Computed values

1. orthorhombic Pb₂Si₂GeC₃ [Amm2]: r²SCAN a-axis lattice constant 3.280 Å, cell parameter along the b axis 7.763 Å, unit-cell parameter c 10.68 Å, crystal density 7.074 g/cm³, average nearest-neighbor distance 2.045 Å, mean nearest-neighbour (NN) distance of germanium for a coordination number of 4 2.330 Å
2. monoclinic Sc₅CCl₈ [C2/m], S on the Cl site (S_Cl) (site 2 of 4), 1 in 16: r²SCAN a-axis lattice constant 17.94 Å, cell parameter along the b axis 3.542 Å, unit-cell parameter c 12.12 Å, mean distance between the dopant and its 3 nearest neighbours 2.463 Å, ΔV/V (per-atom volumes) 0.379 %
3. cubic CrMnFeGa [F4̄3m], Cd on the Mn site (Cd_Mn), 1 in 8: PBEsol a-axis lattice constant 5.667 Å, mean distance between the dopant and its 8 nearest neighbours 2.576 Å, ΔV/V (per-atom volumes) 2.655 %
4. trigonal Ti₂Pd₃In [P3̄m1], Sc on the Ti site (Sc_Ti) (next to 3 In, 8 Pd and 3 Ti), 1 in 12: r²SCAN a-axis lattice constant 4.505 Å, unit-cell parameter c 11.20 Å, mean distance between the dopant and its 14 nearest neighbours 2.997 Å, ΔV/V (per-atom volumes) 0.671 %